rhombohedral KGdTe₂ [R-3m], +0.5% uniaxial strain along [1-100] by DFT-r2SCAN -> net moment 1.75 μB per atom